Simulation summary

Cu9InSn2 (P-6m2) | PET-OMat-S (machine-learned potential) | Hill shear modulus 14.51 GPa | aggregate Young's modulus Y (VRH) 41.20 GPa | C11 86.79 GPa | C12 77.05 GPa | C13 86.57 GPa | C33 133.7 GPa
HfZrOsCo (F-43m) | r2SCAN | formation energy -0.56 eV/atom
Mg3Nb6O11 (P-3m1) | HSE06 | computed Eg (direct) 1.746 eV
SrIr2Si2 (#139), +3% uniaxial strain along [100], other dimensions held | vdW-DF-C09 | N(E) within ~0.2 eV of EF 0.274 states/eV per atom | strain energy 13.26 meV atom⁻¹ | σ (uniaxial, tension positive) 7.938 GPa